[r2SCAN+rVV10] NH₂/H-terminated AlN(101̄0) (one NH₂ on each surface Al, one H on each surface N), loss peak (mostly the scissor of NH2 bonded to Al) in the infrared difference spectrum (after less before, reacting groups only, field normal to the surface, 20 cm-1 line width) of the step N-H* + N-Hf(NH2)3* → (N)2Hf(NH2)2* + NH3 (earlier: HfCl4 binds at N-H and loses Cl as HCl, then NH3 replaces the grafted group's Cl with NH2, releasing HCl (three times)), 0.9 nm² cell (remark: the product may have lower forms): harm. freq. = 1588 1/cm
[HSE06] monoclinic ZrO2 (space group P21/c), Cl on O's site next to Sr on Zr's site, charge -2, spin 1/2, on the O site with 3 Zr at a mean 2.09 Å, about C1 symmetry, nucleus: Zr with 6 O at 2.03 to 2.30 Å and 1 Cl at 2.49 Å, with the most spin (remark: not checked against measurements): quadrupolar coupling constant of ⁹¹Zr = 37.8 MHz, asymmetry parameter of the electric-field-gradient (EFG) tensor = 0.81